compound & system & method & molecular H$_{2}$O adsorption energy (DFT, r2SCAN) [eV] \\
\hline
koutekite (As$_{2}$Cu$_{5}$) & (110) face & DFT-r2SCAN & -0.57 \\